We ran CCSD(T)//PBE0-D3(BJ) on the gas-phase reaction B(OMe)3 + H2S → B(OMe)2(SH) + MeOH (remark: not checked against measurements) and found that its reaction enthalpy at 298 K is 70.0 kJ/mol.
When the gas-phase reaction of MoCl4 with H2 giving the oxidative-addition product MoH2Cl4 is calculated with PW6B95-D3(BJ)//ωB97X-D3(BJ) (remark: the same calculation in ωB97M-V missed its lab check on transition metals' reaction enthalpies), the reaction enthalpy at 298 K is 151.8 kJ/mol.
We ran optB88-vdW//PBE0-D3(BJ) on the gas-phase reaction CH3N(CH3)CH2CH2NCH2 → CH3N(CH3)CH2CH2 + CH2N (remark: not checked against measurements) and found that its reaction enthalpy at 298 K is 292.5 kJ/mol.
We ran CCSD(T)//ωB97X-D3(BJ) on the homogeneous gas reaction Al(CH3)2Cl + SiH2 → Al(SiH2CH3)(CH3)Cl (bond insertion) and found that its reaction enthalpy at 298 K is -215.7 kJ/mol.
When the gas-phase reaction SiCl3CH2CHCH2 → CH2CHCH2Cl + SiCl2 is calculated with ωB97M-V//PBE0-D3(BJ) (remark: not checked against measurements), the reaction enthalpy at 298 K is 302.4 kJ/mol.
We ran CCSD(T)//ωB97X-D3(BJ) on the gas-phase silylation SiH2Cl2 + SiH2Cl2 → SiH2ClSiHCl2 + HCl (remark: not checked against measurements) and found that its reaction enthalpy at 298 K is 99.3 kJ/mol.
We ran CCSD(T)//PBE0-D3(BJ) on the gas-phase reaction Sn(tBu)(NMe2)3 → SnH(tBu)(NMe2)2 + MeN=CH2 (remark: not checked against measurements) and found that its reaction enthalpy at 298 K is 97.2 kJ/mol.
We ran ωB97M-V//ωB97X-D3(BJ) on MoO2Cl2 + H2O2 → MoO2(OOH)Cl + HCl (gas-phase protonolysis) (remark: this method missed its lab check on transition metals' reaction enthalpies) and found that its reaction enthalpy at 298 K is 10.9 kJ/mol, its Gibbs energy of reaction at 100 °C and 1 bar is 16.7 kJ/mol, its Gibbs energy of reaction at 200 °C and 1 bar is 18.1 kJ/mol, its Gibbs energy of reaction at 300 °C and 1 bar is 19.4 kJ/mol and its Gibbs energy of reaction at 400 °C and 1 bar is 20.5 kJ/mol.
We ran ωB97M(2)//PBE0-D3(BJ) on the gas-phase reaction Rh(hfac)(cod) + NH3 → Rh(NH2)(cod) + Hhfac (cod: 1,5-cyclooctadiene, hfac: hexafluoroacetylacetonato) (remark: not checked against measurements) and found that its reaction enthalpy at 298 K is 214.0 kJ/mol.
We ran PBE0-D3(BJ)//ωB97X-D3(BJ) on the metathesis reaction Co(CH2CHCH2)(CO)3 + SiH2Cl2 → CoH(CO)3 + SiHCl2CH2CHCH2 in the gas phase (remark: not checked against measurements) and found that its reaction enthalpy at 298 K is 48.7 kJ/mol.
We ran r2SCAN+rVV10//PBE0-D3(BJ) on the gas-phase reaction EtCpH → cyclo[C(CH2)CH2CHCHCH] + CH3 (EtCpH: 1-ethylcyclopentadiene) and found that its reaction enthalpy at 298 K is 249.9 kJ/mol.
When the gas-phase protolysis ScCp3 + HI → ScCp2I + CpH is calculated with PBE0-D3(BJ)//ωB97X-D3(BJ) (remark: the same calculation in ωB97M-V missed its lab check on transition metals' reaction enthalpies), the reaction enthalpy at 298 K is -100.5 kJ/mol.
When the gas-phase addition reaction of WOCl4 with H2O giving W(OH)2Cl4 is calculated with PBE0-D3(BJ)//ωB97X-D3(BJ) (remark: not checked against measurements), the reaction enthalpy at 298 K is 5.2 kJ/mol.
We ran r2SCAN-D4//PBE0-D3(BJ) on the gas-phase reaction Sn(NMe2)2 → SnH(NMe2) + MeN=CH2 (remark: not checked against measurements) and found that its reaction enthalpy at 298 K is 132.6 kJ/mol.
We ran optB88-vdW//PBE0-D3(BJ) on the gas-phase reaction Hf(N(CH3)2)3Cp → HfH(N(CH3)2)2Cp + CH3NCH2 (remark: not checked against measurements) and found that its reaction enthalpy at 298 K is 175.7 kJ/mol.
When the gas-phase reaction Si(CH3)3(OC(CF3)(CHC(CF3)(O))) → Si(CH3)(OC(CF3)(CHC(CF3)(O))) + C2H6 is calculated with r2SCAN-D4//PBE0-D3(BJ) (remark: not checked against measurements; a ground state's spin is unsure), the reaction enthalpy at 298 K is 186.6 kJ/mol.